Calculated properties

Formula; Symmetry; System; Theory; E_surf [J/m^2]
Mo7Tc; Im-3m; (110) surface; r2SCAN; 2.99
Cu3Au-type TiIr3; -; (211) face; r2SCAN; 3.13
W3Ni2N; P4132; (310) face, spin polarisation off; r2SCAN; 2.77
InAlTe3; Cc; (11-1) face; r2SCAN; 0.41